Computed values

[r2SCAN on HSE06 geometries] 4H-SiC, Pd_Si center, 4H host, h site of the Si sublattice, -1 charge state, spin-3/2, near-C3v symmetry: total net spin on carbon atoms = 1.71 electrons, total net spin on palladium atoms = 0.97 electrons, total net spin on silicon atoms = 0.32 electrons